Calculated properties

SrZn3Al (I4mm) by PET-OMat-S (machine-learned potential) -> bulk modulus 44 GPa